Calculated properties

Task: estimate the DD-PBE0 on HSE06 geometries result for Sb on Y's site in cubic Y2O3 (Ia-3) (charge -3, spin 1/2, on the Y site with 6 O at a mean 2.28 Å, about C2 symmetry, nucleus: Y with 6 O at 2.15 to 2.36 Å, 3.67 Å from the atom with the most spin, mean of 2 alike) (remark: this charge is never the stable one; the isotropic part lacks core polarization).
Answer: isotropic HFCC of ⁸⁹Y -2.82 MHz and ⁸⁹Y uniaxial hyperfine constant (A∥ − a_iso)/2 -0.83 MHz